Calculated properties

Crystal; System; Functional; Remark; Result
amorphous Si3N4; reaction Si-N + H2 → Si-H + H-N of one molecule with one Si-N bond, mean over 3 typical bonds; r²SCAN+rVV10; "barely checked against measurements; a learned potential made the glass; probably about 0.2 eV too low, to judge by coupled cluster on molecules; many such bonds gave no path; at some sites the attacked bond doesn't fully break"; "transition-state energy (relative to the free gas and the empty glass) 2.34 eV; activation barrier (from the molecule's lowest state beside the bond) 1.37 eV"
Si₃₂C₁₆O₄₈H₃₂ model of organosilicate glass (SiCOH) in which one bridge in four is CH₂; reaction Si-O + HF → Si-F + H-O of one molecule with one Si-O bond, typical-bond average, N = 3; r²SCAN+rVV10; "barely checked against measurements; the glass is a bond-switching model; probably about 0.2 eV too low, to judge by coupled cluster on molecules"; "transition-state energy (relative to the free gas and the empty glass) 1.01 eV; activation barrier (from the molecule's lowest state beside the bond) 1.51 eV"
bare ruthenium(0001); "reaction Hf(MeCp)2Me(OMe) → C14H19HfO* + H* (by C-H scission; Hf(MeCp)2Me(OMe) = methoxo(methyl)bis(methylcyclopentadienyl)hafnium) at a full inhibitor layer of trimethoxy(propyl)silane (bound by Si(nPr)(OMe)3 → SiC6H15O3* + ½ H2; 1.9 per nm²), less one molecule per cell,, cell footprint 1.57 nm²"; rev-vdW-DF2//r²SCAN+rVV10; "not checked against measurements; an unconfirmed saddle; other bonds change too"; "transition-state energy (relative to the separated reactants) -0.45 eV; activation barrier (from the adsorbed state) 0.96 eV; shift of the transition-state energy by the inhibitor (inhibited less uninhibited surface, each at its best site) 1.28 eV"
amorphous SiO₂ with 4.1×10¹⁴ OH/cm²; "reaction O-H* + MoCl5 → O-MoCl4* + HCl at a full inhibitor layer of butyl(dimethylamino)dimethylsilane (bound by SiMe2(nBu)(NMe2) + H* → SiC6H15* + C2H7N; 2.1 per nm²), cell footprint 1.45 nm²"; rev-vdW-DF2//r²SCAN+rVV10; "not checked against measurements; from a constrained structure, not a true saddle; one patch of a glass that a learned potential made; the slab has a lower form"; "transition-state energy (relative to the separated reactants) 0.65 eV; activation barrier (from the adsorbed state) 1.25 eV; shift of the transition-state energy by the inhibitor (inhibited less uninhibited surface, each at its best site) 0.95 eV"
bare W(110); "reaction Hf(NMe2)4 → C8H23HfN4* + H* (by C-H scission; Hf(NMe2)4 = tetrakis(dimethylamido)hafnium) at a full inhibitor layer of trimethylamine (bound by NMe3 → C3H8N* + ½ H2; 3.4 per nm²), less one molecule per cell,, 1.48 nm² cell"; rev-vdW-DF2//r²SCAN+rVV10; not checked against measurements; "transition-state energy (relative to the separated reactants) 0.34 eV; activation barrier (from the adsorbed state) 1.07 eV; shift of the transition-state energy by the inhibitor (inhibited less uninhibited surface, each at its best site) 3.38 eV; reaction energy (from the separated reactants to the adsorbed products) -1.00 eV"
amorphous Ta₂O₅ with 4.7×10¹⁴ OH/cm²; "reaction O-H* + HfCl4 → O-HfCl3* + HCl at a full inhibitor layer of acetylacetone (enol) (bound by Hacac + OH* → C5H7O2* + H2O; 3.1 per nm²), less one molecule per cell,, cell footprint 1.27 nm²"; optB88-vdW//r²SCAN+rVV10; "not checked against measurements; from a constrained structure, not a true saddle; one patch of a glass that a learned potential made; the slab has a lower form"; "transition-state energy (relative to the separated reactants) -1.78 eV; activation barrier (from the adsorbed state) 0.73 eV; shift of the transition-state energy by the inhibitor (inhibited less uninhibited surface, each at its best site) -0.45 eV"
amorphous hydrogenated silicon carbonitride (a-SiCN:H) containing 39 at.% hydrogen (Si₃₆N₂₂C₂₈H₅₄ model); reaction Si-N + CH3OH → Si-OCH3 + H-N of one molecule with one Si-N bond, one representative scissile bond of 1.72 Å making angles of 113° and 121° at N, first shells: 2 N and 2 C around the attacked Si, 3 Si around the leaving N; rev-vdW-DF2 on r²SCAN+rVV10 geometries; "barely checked against measurements; the glass is a bond-switching model; probably about 0.2 eV too low, to judge by coupled cluster on molecules; the attacked bond doesn't fully break"; "transition-state energy (relative to the free gas and the empty glass) 1.55 eV; activation barrier (from the molecule's lowest state beside the bond) 2.13 eV"
bare copper(111); "reaction [C4H9S]* + HfCpCl3 → Cl* + [C4H9S]Hf(C5H5)Cl2 (HfCpCl3 = trichloro(cyclopentadienyl)hafnium) at a full inhibitor layer of butanethiol (bound by BuSH → C4H9S* + ½ H2; 6.1 per nm²), cell footprint 1.48 nm²"; optB88-vdW//r²SCAN+rVV10; "not checked against measurements; a surface atom is drawn up, over an unknown barrier; an inhibitor lifts off the surface, over an unknown barrier; from a constrained structure, not a true saddle"; "transition-state energy (relative to the separated reactants) 2.20 eV; activation barrier (from the adsorbed state) 2.73 eV"
amorphous SiOₓ with x = 1.5 (modelled as Si44O66); reaction Si-Si + HF → Si-F + H-Si of one molecule with one Si-Si bond, mean over 3 typical bonds; PBE0-D3(BJ) on r²SCAN+rVV10 geometries; "barely checked against measurements; the glass is a bond-switching model; probably about 0.2 eV too low, to judge by coupled cluster on molecules; at some sites a higher saddle may lie on the way"; "transition-state energy (relative to the free gas and the empty glass) 1.47 eV; activation barrier (from the molecule's lowest state beside the bond) 1.42 eV"
amorphous Al₂O₃ with 7.2×10¹⁴ OH/cm²; "reaction Mo(CO)6 → Mo(CO)5* + CO at a full inhibitor layer of bis(dimethylamino)dimethylsilane (bound by SiMe2(NMe2)2 + H* → SiC4H12N* + C2H7N; 1.8 per nm²), cell footprint 1.11 nm²"; optB88-vdW//r²SCAN+rVV10; "not checked against measurements; one patch of a glass that a learned potential made; the slab has a lower form"; "transition-state energy (relative to the separated reactants) 0.82 eV; activation barrier (from the adsorbed state) 1.53 eV; reaction energy (from the separated reactants to the adsorbed products) 0.19 eV; reaction energy (from the separated reactants to the separated products) 0.51 eV"
TiN (100), bare; "reaction [C4H9S]* + WF6 → F* + [C4H9S]WF5 at a full inhibitor layer of butanethiol (bound by BuSH → C4H9S* + ½ H2; 5.6 per nm²), less one molecule per cell,, cell footprint 1.78 nm²"; rev-vdW-DF2//r²SCAN+rVV10; "not checked against measurements; an unconfirmed saddle; the reference layer relaxed to a lower form"; "transition-state energy (relative to the separated reactants) 0.27 eV; activation barrier (from the adsorbed state) 0.74 eV"
amorphous Na2Si2O5; reaction Na-O + H2O → Na-OH + H-O of one molecule with one Na-O bond, at one 2.2 Å bond picked as typical, with the attacked Na bonded to 6 O, and the leaving O to 1 Si and 3 Na at angles of 93°, 103° and 124° to the bond; r²SCAN+rVV10; "barely checked against measurements; a learned potential made the glass; other bonds change too; probably about 0.2 eV too low, to judge by coupled cluster on molecules; the search is unsure in glasses with a metal; the attacked bond doesn't fully break"; transition-state energy (relative to the free gas and the empty glass) 0.24 eV
glassy SiO_x at x = 1.75 (Si₄₀O₇₀ structural model); reaction Si-Si + HF → Si-F + H-Si of one molecule with one Si-Si bond, lowest-lying among such bonds considered; PBE0-D3(BJ) on r²SCAN+rVV10 geometries; "barely checked against measurements; the glass is a bond-switching model; probably about 0.2 eV too low, to judge by coupled cluster on molecules; a higher saddle may lie on the way"; transition-state energy (relative to the free gas and the empty glass) 1.32 eV
disordered RuO₂ on Ru(0001) with an OH density of 3.8 nm⁻² (ruthenium native-oxide model); reaction SiMe2(NMe2)2 → SiMe2(NMe2)* + NMe2* (SiMe2(NMe2)2 = bis(dimethylamino)dimethylsilane), cell footprint 1.57 nm²; RPBE//r²SCAN+rVV10; "r2SCAN+rVV10 missed its lab check on barriers; its electronic state is in doubt; one patch of a glass that a learned potential made"; transition-state energy (relative to the separated reactants) 2.23 eV
amorphous SiO2 with one OH group to six Si (modelled as Si36O75H6); reaction Si-O + NH3 → Si-NH2 + H-O of one molecule with one Si-O bond, at one 1.62 Å bond picked as typical, with the attacked Si bonded to 4 O, and the leaving O to 2 Si at an angle of 137° to the bond; rev-vdW-DF2 on r²SCAN+rVV10 geometries; "barely checked against measurements; the glass is a bond-switching model; probably about 0.2 eV too low, to judge by coupled cluster on molecules"; "transition-state energy (relative to the free gas and the empty glass) 1.43 eV; activation barrier (from the molecule's lowest state beside the bond) 1.52 eV"
Si₂N₂O in non-crystalline form; reaction Si-O + H2 → Si-H + H-O of one molecule with one Si-O bond, lowest-lying among such bonds considered; r²SCAN+rVV10; "barely checked against measurements; a learned potential made the glass; probably about 0.2 eV too low, to judge by coupled cluster on molecules; the attacked bond doesn't fully break"; transition-state energy (relative to the free gas and the empty glass) 1.57 eV